Computed values

Mg₁₆Cr₇PN₂₄ (Pm, #6); r²SCAN; computed E_gap 0.34 eV
Pm₂Se₃ (Pnma, #62); the study of doping limits (r2SCAN, against HSE06's band edges); n-type doping limit below the conduction band minimum -1.51 eV; p-type pinning energy relative to the VBM -0.17 eV
HfNCl (R-3m, #166), (0001)-oriented surface; the study of adsorption in HSE06+D4 (starting from r2SCAN+rVV10's structures); E_ads(H) from HSE06+D4 2.24 eV
Ca₃Bi₂Te₆ (R-3m, #166), compare: mixture; LDA against the same mixture relaxed again; E(compound) − E(competing-phase mixture) in DFT-LDA 17 meV/atom